monoclinic yttrium aluminum nitride YAl<sub>2</sub>N<sub>3</sub> (space group P2<sub>1</sub>/m, No. 11); DFT (PBEsol); calculated largest energy gap near the Fermi level: 1.431 eV; calculated electronic gap between occupied and empty levels: 1.431 eV
tetragonal NiLaBP (space group P4/nmm, No. 129), (100)-oriented surface, t<sub>film</sub> = 6.0 Å; DFT (PBEsol); calculated band gap E<sub>g</sub>: 0.00 eV
trigonal C<sub>2</sub>Si (space group P3m1, No. 156), (11-20)-oriented surface, t<sub>film</sub> = 8.8 Å; DFT (r2SCAN); E<sub>surf</sub>: 2.32 J/m²
LaPd2As2 (space group I4/mmm), Au substituting for Pd, 1 in 10; DFT (r2SCAN); lattice parameter along the a axis: 4.332 Å; unit-cell parameter c: 10.54 Å; ⟨d<sub>NN</sub>⟩ (dopant site, 4-fold coordination): 2.639 Å; relative change in volume per atom: 1.105 %
tetragonal ordered Hf<sub>0.4</sub>Ti<sub>0.6</sub>N (space group I4/mmm, No. 139), neutral V<sub>N</sub> center (next to 5 Hf and 1 Ti), 50-atom supercell, referenced to the pure elements; r²SCAN+D3(BJ)-ATM (remark: doubtful: it includes the strain energy of another functional's geometry); defect formation enthalpy ΔH<sub>f</sub>: 3.66 eV
monoclinic GaAl<sub>2</sub>In<sub>2</sub>Y<sub>3</sub>N<sub>8</sub> (space group Cm, No. 8), Ti<sub>Y</sub> center (site 3 of 3), substituted fraction x = 1/6; DFT (PBEsol); ΔE<sub>sub</sub>: -0.07 eV
Ta2BP, (11-20) film, about 8 Å thick (on the ordered crystal's own axes), with Ga for the outermost B; WC; density of states within about 0.2 eV of the Fermi energy: 0.627 states/eV per atom
InP, (110) film, about 8 Å thick, with N for the outermost P; HSE06@PBE; conduction band minimum below the vacuum level: 5.07 eV
rhombohedral ordered In<sub>0.5</sub>Al<sub>0.5</sub>N (space group R3m, No. 160), (11-20)-oriented surface, t<sub>film</sub> = 9.9 Å; LAK; conduction band minimum below the vacuum level: 4.01 eV
Al3Zn (space group P63/mmc); SevenNet-0 (machine-learned potential); E<sub>form</sub>: 0.02 eV per atom
Li2TaNbO6 (space group C2); optB88-vdW; average volume per atom: 12.1 Å3/atom
monoclinic ordered PbSe<sub>0.8</sub>Te<sub>0.2</sub> (space group C2/m, No. 12), (100)-oriented surface, t<sub>film</sub> = 6.3 Å; optB86b-vdW; calculated minimum direct band gap: 0.602 eV
trigonal intermetallic Rh<sub>2</sub>Co<sub>7</sub>Ag<sub>3</sub> (space group P3m1, No. 156); BLYP (remark: doubtful: it includes the strain energy of another functional's geometry); E<sub>form</sub>: 0.27 eV per atom
orthorhombic Sb<sub>2</sub>O<sub>5</sub> (antimonic oxide) (space group Cmcm, No. 63); DFT (r2SCAN) (remark: doubtful: it includes the strain energy of another functional's geometry); E<sub>form</sub>: -1.40 eV per atom; vs experiment: Sb2O5 (C2/c): formation enthalpy -230 kcal/mol (291 K)
rhombohedral ordered Ga<sub>0.5</sub>Al<sub>0.5</sub>N (space group R3m, No. 160), (11-20)-oriented surface, t<sub>film</sub> = 7.8 Å; DFT (PBEsol); ionization energy: 5.66 eV
orthorhombic intermetallic PdZnAl<sub>6</sub> (space group Pmmm, No. 47), neutral V<sub>Al</sub> center (site 1 of 3), periodic cell with 32 atoms; DFT (PBEsol); avg. 1NN radial relaxation around the defect (+ outward, − inward): -0.034 Å; largest host-atom relaxation distance: 0.087 Å
tetragonal intermetallic Ta<sub>2</sub>WRu (space group P4/mmm, No. 123), (110)-oriented surface, t<sub>film</sub> = 9.0 Å; DFT (PBEsol); mean NN distance: 2.660 Å; film thickness (nucleus to nucleus): 6.668 Å; shortest interatomic distance d<sub>min</sub>: 2.573 Å
trigonal ordered Cd<sub>0.5</sub>Zn<sub>0.5</sub>Se (space group P3m1, No. 156), neutral Zn<sub>i</sub> center, 32-atom supercell, referenced to the pure elements; RPBE (remark: doubtful: it includes the strain energy of another functional's geometry); defect formation enthalpy ΔH<sub>f</sub>: 2.64 eV
In4TeSe2S (space group P3m1), Br substituting for S, 1 in 4; PBE+D3; calculated largest energy gap near the Fermi level: 0.201 eV; calculated electronic gap between occupied and empty levels: 0.000 eV
orthorhombic ordered Hf<sub>0.5</sub>Zr<sub>0.5</sub>O<sub>2</sub> (space group Pmmn, No. 59), (010)-oriented surface, t<sub>film</sub> = 3.6 Å; HSE06@PBE; calculated minimum direct band gap: 5.597 eV
nickeline (nickel monoarsenide) (space group P6<sub>3</sub>/mmc, No. 194), (10-10)-oriented surface, t<sub>film</sub> = 12.5 Å; DFT (r2SCAN); mean NN distance: 2.381 Å; film thickness (nucleus to nucleus): 11.19 Å; shortest interatomic distance d<sub>min</sub>: 2.349 Å
SnGe5 (space group Imm2), under +1.6% of biaxial strain in the (100) plane ({110} on the underlying cubic axes); DFT-LDA; density of states within about 0.4 eV of the Fermi energy: 0.079 states/eV per atom
rhombohedral chromium vanadium oxide CrVO<sub>3</sub> (space group R3c, No. 161), Cd<sub>V</sub> center, substituted fraction x = 1/8; DFT (PBEsol); density of states within about 0.4 eV of the Fermi energy: 0.420 states/eV per atom; spin polarization near the Fermi level: -85.85 %; total magnetization of the cell: 11 μ_B; max. atomic spin moment m<sub>s</sub>: 2.107 μ_B
B19 IrMo (space group Pmma, No. 51), (001)-oriented surface, t<sub>film</sub> = 4.8 Å; DFT (r2SCAN); density of states within about 0.2 eV of the Fermi energy: 1.055 states/eV per atom